DFT results

r2SCAN+rVV10 run on LiOH (P4/nmm) finished: E_form = -1.66 eV atom⁻¹ [experiment: formation enthalpy = -487.2 kJ/mol, or -1.683 eV/atom (tetragonal, 298 K)]